According to MACE-MPA-0 (machine-learned potential), Zr3Nb2MoN6 (#156) has a bulk modulus of 271 GPa.